Simulation summary

amorphous Ga2O3, Ga atom (bonded to 5 O; 3.64 Å from the defect) at an O vacancy with one H 2.3 Å away (charge -1; as H on metal; the missing O was bonded to 3 Ga; the metals nearest to the vacant site are Ga at 1.0 Å, Ga at 1.7 Å, Ga at 3.0 Å, Ga at 3.5 Å and Ga at 3.6 Å) by HSE06 on r²SCAN geometries (remark: such values missed their lab check; a learned potential made the glass; metals trap two of the electrons; includes a lasting rearrangement of the glass) -> ⁷¹Ga quadrupole coupling constant (C_Q) -9.1 MHz